{"formula": "TbIr2Si2", "sg": "P4/nmm", "xc": "DFT (r2SCAN)", "remark": "metallic, and in good metals electrons carry most of the heat", "ratio of bulk to shear moduli (K/G)": 2.72, "compressional wave velocity [km s⁻¹]": 4.92, "transverse sound velocity [km s⁻¹]": 2.45, "average acoustic velocity [km s⁻¹]": 2.74, "Debye temperature θD [K]": 320, "κ_min [W/m·K]": 0.84}
{"formula": "ScMgTi", "sg": "P4/nmm", "xc": "DFT (r2SCAN)", "bulk resistivity times mean free path along the axis where the product is largest [×10⁻¹⁶ Ω m²]": 40.6}
{"formula": "KMnVS₃", "sg": "Cmcm", "xc": "DFT (r2SCAN)", "conduction-band density-of-states effective mass [m_0]": 3.4, "NC (300 K) [cm^-3]": 1.6e+20, "energy distance to the next-lowest conduction band with the same spin orientation [eV]": 0.28, "hole effective mass [m_0]": 0.39, "hole density-of-states effective mass [m_0]": 1.1, "effective density of states in the valence band at 300 K [cm^-3]": 3.1e+19}
{"formula": "Rh2Pt6Cu", "sg": "C2/m", "xc": "DFT (r2SCAN)", "number of 4d electrons per rhodium atom in filled states": 8.2, "occupied Rh 4d band center relative to the Fermi level [eV]": -2.72, "number of 5d electrons per platinum atom in filled states": 8.9, "occupied Pt 5d band center relative to the Fermi level [eV]": -3.54, "number of 3d electrons per copper atom in filled states": 9.7, "occupied Cu 3d band center relative to the Fermi level [eV]": -2.41}
{"formula": "CsHgGa2I8", "sg": "P-3", "xc": "r²SCAN+rVV10", "electron effective mass m* [m_0]": 0.53}
{"formula": "G-phase Ti₆Ni₁₆Ge₇", "xc": "DFT (r2SCAN)", "ΔHf [eV atom⁻¹]": -0.50}
{"formula": "Nb₂VPd₉", "sg": "P4/mmm", "xc": "DFT (r2SCAN)", "number of 4d electrons per niobium atom in filled states": 4.0, "occupied Nb 4d band center relative to the Fermi level [eV]": -3.58, "number of 3d electrons per vanadium atom in filled states": 3.6, "occupied V 3d band center relative to the Fermi level [eV]": -1.76, "number of 4d electrons per palladium atom in filled states": 9.2, "occupied Pd 4d band center relative to the Fermi level [eV]": -3.75}
{"formula": "Ta₂NiZn₃", "sg": "P6₃/mmc", "xc": "DFT (r2SCAN)", "perceptual lightness L*": 77, "redness (a*)": 2, "b* coordinate in CIELAB colour space": 2, "chroma in the CIE L*a*b* colour space": 2}